DFT results

Formula, Symmetry, System, Functional, Remark, Result, measured
Mg3Sc4Ru, P4/mmm, "neutral argon in an interstitial position, 32-atom simulation cell, with respect to the elemental phases", DFT (LDA), doubtful: it includes the strain energy of another functional's geometry, defect formation energy 4.02 eV, -
Mg3Hf3Zr, P63/m, "neutral native zirconium interstitial, 28-atom simulation cell, with respect to the elemental phases", DFT-r2SCAN, -, defect formation energy 2.48 eV, -
D019 Ti3In, P63/mmc, "tantalum atom occupying an indium lattice site, substituted fraction x = 1/6", DFT-HSE06, -, density of electronic states g(E) within roughly 0.4 eV on either side of the Fermi level 0.672 states/eV per atom, -
YPd6Zn5(010) surface, Cmmm, 6.2 Å slab, DFT-HSE06, doubtful: it includes the strain energy of another functional's geometry, E_surf 1.32 J/m^2, -
Co2AlSi2, P-3m1, "Ir substituting for Al, 1 in 6", DFT (LDA), -, density of electronic states g(E) within roughly 0.4 eV on either side of the Fermi level 0.476 states/eV per atom, -
CoPtNi3Al3, Pm, "neutral aluminum vacancy (site 1 of 3), 24-atom simulation cell, with respect to the elemental phases", optB88-vdW, doubtful: it includes the strain energy of another functional's geometry, defect formation energy 2.29 eV, -
NbMoSe2Te2, P-6m2, "tantalum atom occupying a niobium lattice site, substituted fraction x = 1/4", DFT-PBEsol, "doubtful: the cells may differ in a second way, such as a distortion that only some of them made, so their differences needn't come from the stated change", density of electronic states g(E) within roughly 0.4 eV on either side of the Fermi level 0.568 states/eV per atom, -
Cs2Zn3Cd5P2As4, Fmm2, -, DFT-r2SCAN, -, atomic volume 25.7 Å3/atom, -
Zr2Ru12Si7, P-6, "neutral ruthenium vacancy (5-fold site), 42-atom simulation cell, with respect to the elemental phases", DFT-PBEsol, -, defect formation energy 1.80 eV, -
CdPbAsP, Cc, "(010) surface, 12.9 Å film", DFT-r2SCAN, -, ionisation energy 5.11 eV, -
Ga4AlP2Sb3, Cm, "selenium atom occupying a phosphorus lattice site (next to 1 Al and 3 Ga), substituted fraction x = 1/6", rVV10, doubtful, total spin moment per cell 0.376 μB; largest single-site spin moment (m_max) 0.035 μB, -
KTlAu2Te2(11-20) surface, P-3m1, 4.7 Å slab, MS0, -, calculated bandgap energy 0.65 eV, -
Tl2ZrBr6, C2/m, "zinc atom occupying a thallium lattice site, substituted fraction x = 1/8", DFT-HSE06, -, calculated largest energy gap near the Fermi level 2.575 eV; calculated E_LUMO − E_HOMO 0.822 eV; total spin moment per cell 1 μB; largest single-site spin moment (m_max) 0.607 μB, -
Pd2Cu7, P-31m, "(0001) surface, 12.5 Å film", DFT-HSE06, doubtful, E_vac − EF 4.55 eV, -
NaLiSeO4, I-4, "(100) surface, 13.2 Å film", DFT-HSE06, -, average nearest-neighbor distance 1.773 angstrom; vertical distance between the film's topmost and bottommost nuclei 12.53 angstrom; closest atom–atom distance 1.622 angstrom, -
CaMgAu2(10-10) surface, R-3m, 9.4 Å slab, DFT-PBEsol, -, E_surf 0.92 J/m^2, -
LaYAuZn, P4mm, "neutral native gold interstitial, 32-atom simulation cell, with respect to the elemental phases", vdW-DF2, doubtful: it includes the strain energy of another functional's geometry, defect formation energy 1.63 eV, -
CaCuO2, Cmmm, "(110) surface, 18.9 Å film", AM05, -, density of electronic states g(E) within roughly 0.2 eV on either side of the Fermi level 0.476 states/eV per atom, -
PdNiCuIn2, P3m1, "silver atom occupying a palladium lattice site (next to 4 Cu, 4 In and 3 Ni), 25% Ag substitution", DFT-HSE06, -, density of electronic states g(E) within roughly 0.4 eV on either side of the Fermi level 0.347 states/eV per atom, -
SnS2, R-3m, "2D sheet, 1 layer thick", HSE06+D3, -, ionisation energy 7.40 eV, "SnS2 (P-3m1): ionisation energy 6.44 eV (single crystal, 300 K, slight surface contamination, possible band bending, XPS)"
La2Cu2O5, Pbam, "tungsten atom occupying a lanthanum lattice site, substituted fraction x = 1/8", DFT-PBEsol, -, density of electronic states g(E) within roughly 0.4 eV on either side of the Fermi level 0.207 states/eV per atom, -
Ta5V5Ge6, Amm2, "tin atom occupying a germanium lattice site (site 2 of 4), substituted fraction x = 1/12", DFT-PBEsol, -, density of electronic states g(E) within roughly 0.4 eV on either side of the Fermi level 0.711 states/eV per atom, -
InSbO3, -, "germanium atom occupying an indium lattice site in a sheet, substituted fraction x = 1/6", DFT-PBEsol, -, substitution energy 1.64 eV, -
CuZn3InS5, P1, "gallium atom occupying an indium lattice site (site 1 of 2), substituted fraction x = 1/4", BLYP, doubtful: it includes the strain energy of another functional's geometry, substitution energy -0.24 eV, -